{"compound": "PtCu2Al2 intermetallic", "space_group": "P3m1, No. 156", "system": "neutral Cu on the Al site (9-fold site), 30-atom cell", "method": "r2SCAN", "DOS near EF (about ±0.4 eV) [states/eV per atom]": 0.339}
{"compound": "Mg2Ga5 intermetallic", "space_group": "I4/mmm, No. 139", "system": "neutral Mg on the Ga site (9-fold site), 28-atom cell", "method": "HISS", "DOS near EF (about ±0.4 eV) [states/eV per atom]": 0.209}
{"compound": "Ti2Mo2Ru intermetallic", "space_group": "I4/mmm, No. 139", "system": "Ti-site Zr, 1 in 10", "method": "PBEsol", "DOS near EF (about ±0.4 eV) [states/eV per atom]": 0.534}
{"compound": "Ag3Ga2 intermetallic", "space_group": "R-3, No. 148", "method": "r2SCAN+SOC", "remark": "doubtful", "DOS near EF (about ±0.4 eV) [states/eV per atom]": 0.244}
{"compound": "Pt4S3Se5", "system": "Se-site N (site 4 of 5) in a sheet, 20% N", "method": "PBEsol", "DOS near EF (about ±0.4 eV) [states/eV per atom]": 0.197}
{"compound": "cobalt iridium platinum silicide (CoIrPt2Si2)", "space_group": "P-4m2, No. 115", "method": "PBEsol", "DOS near EF (about ±0.4 eV) [states/eV per atom]": 0.752, "mixing enthalpy with respect to P4/nmm CoPtSi and P4/nmm IrPtSi [meV per atom]": -6.678}
{"compound": "strontium bismuth oxide (Sr5Bi3O)", "space_group": "Fmmm, No. 69", "method": "r2SCAN", "remark": "doubtful: the average over energy may be far from the value at the Fermi level itself, and can even change the other way", "DOS near EF (about ±0.4 eV) [states/eV per atom]": 0.260}
{"compound": "Mn3LiS4F2", "space_group": "P-3m1, No. 164", "system": "Mn-site Ge (next to 3 F and 3 S), 1 in 9", "method": "LDA", "DOS near EF (about ±0.4 eV) [states/eV per atom]": 0.349, "spin polarization near EF [%]": 48.46, "net magnetic moment of the simulation cell (spin only) [Bohr magnetons]": 30.87, "largest single-site spin moment (m_max) [Bohr magnetons]": 4.232}
{"compound": "Mo2RhNi", "space_group": "Pmmm", "method": "HSE06", "DOS near EF (about ±0.4 eV) [states/eV per atom]": 0.540}
{"compound": "Pb2ZrNbO6", "space_group": "R3m", "system": "Ag substituting for Pb (site 1 of 2), 1 in 8", "method": "optB88-vdW", "DOS near EF (about ±0.4 eV) [states/eV per atom]": 0.287}
{"compound": "GaNiFe2 inverse Heusler alloy", "method": "r2SCAN", "DOS near EF (about ±0.4 eV) [states/eV per atom]": 0.560, "spin polarization near EF [%]": -34.37, "largest single-site spin moment (m_max) [Bohr magnetons]": 2.871}
{"compound": "Sr2PtCuAl4 intermetallic", "space_group": "Pm, No. 6", "method": "PBEsol", "DOS near EF (about ±0.4 eV) [states/eV per atom]": 0.441}
{"compound": "hafnium gallium carbide (Hf2GaC)", "space_group": "R-3m, No. 166", "system": "neutral Ga vacancy defect, 28-atom cell", "method": "r2SCAN+SOC", "DOS near EF (about ±0.4 eV) [states/eV per atom]": 0.337}
{"compound": "Mo2RuAl5 intermetallic", "space_group": "P4/mmm, No. 123", "system": "neutral Al vacancy defect (next to 8 Al and 4 Mo), 32-atom cell", "method": "HSE06", "DOS near EF (about ±0.4 eV) [states/eV per atom]": 0.488}
{"compound": "scandium manganese silver carbide (Sc2MnAgC)", "space_group": "P4/mmm, No. 123", "system": "neutral Mn vacancy defect, 30-atom cell", "method": "r2SCAN+rVV10", "remark": "not the ground state", "DOS near EF (about ±0.4 eV) [states/eV per atom]": 0.506, "spin polarization near EF [%]": -2.89, "net magnetic moment of the simulation cell (spin only) [Bohr magnetons]": 14.07, "largest single-site spin moment (m_max) [Bohr magnetons]": 3.205}
{"compound": "neptunium hydride (NpH3)", "space_group": "P-3m1, No. 164", "system": "Np-site La, 1 in 12", "method": "r2SCAN", "DOS near EF (about ±0.4 eV) [states/eV per atom]": 0.323, "spin polarization near EF [%]": 6.22, "net magnetic moment of the simulation cell (spin only) [Bohr magnetons]": 3.819, "largest single-site spin moment (m_max) [Bohr magnetons]": 3.667}
{"compound": "In3S4", "space_group": "I41/amd", "system": "V substituting for In (6-fold site), 1 in 12", "method": "mBEEF", "DOS near EF (about ±0.4 eV) [states/eV per atom]": 0.309, "spin polarization near EF [%]": -7.85, "net magnetic moment of the simulation cell (spin only) [Bohr magnetons]": 2.581, "largest single-site spin moment (m_max) [Bohr magnetons]": 2.395}
{"compound": "Ga6N3P2As", "space_group": "Pm, No. 6", "system": "Ga-site Cd (site 4 of 6), 1 in 12", "method": "PBEsol", "DOS near EF (about ±0.4 eV) [states/eV per atom]": 0.081}
{"compound": "Sn3WS5Se3", "space_group": "Cm, No. 8", "method": "HSE06", "DOS near EF (about ±0.4 eV) [states/eV per atom]": 0.327}
{"compound": "CrB-type NiB", "system": "B-site Se, 1 in 12", "method": "r2SCAN", "DOS near EF (about ±0.4 eV) [states/eV per atom]": 0.389}
{"compound": "calcium rhodium arsenide (Ca2Rh3As)", "space_group": "R-3m, No. 166", "system": "Rh-site Ni, 1 in 12", "method": "r2SCAN+SOC", "DOS near EF (about ±0.4 eV) [states/eV per atom]": 0.497}
{"compound": "tin silicide (SnSi15)", "space_group": "P3m1, No. 156", "system": "neutral Si vacancy defect (site 9 of 15), 64-atom cell", "method": "r2SCAN+SOC", "DOS near EF (about ±0.4 eV) [states/eV per atom]": 0.087}
{"compound": "platinum germanide (PtGe2)", "space_group": "Pnnm, No. 58", "system": "(110) facet, 4.2 Å film", "method": "PBEsol", "DOS near EF (about ±0.4 eV) [states/eV per atom]": 0.716}
{"compound": "Y8CuAu5Zn2 intermetallic", "space_group": "I4/mmm, No. 139", "method": "BEEF-vdW", "DOS near EF (about ±0.4 eV) [states/eV per atom]": 0.749}